DFT results

Task: estimate the LAK on r2SCAN geometries result for an O atom (bonded to 1 In, 1 Ga and 1 Zn; 2.59 Å from the defect) at an O vacancy (charge +2; the missing O was bonded to 1 Ga and 2 Zn; nearest metals Zn at 1.9 Å, Ga at 2.1 Å, Zn at 2.6 Å, Zn at 2.8 Å and Zn at 3.3 Å) in amorphous InGaZnO₄ (remark: such values missed their lab check; a learned potential made the glass).
Answer: C_Q(¹⁷O) 3.67 MHz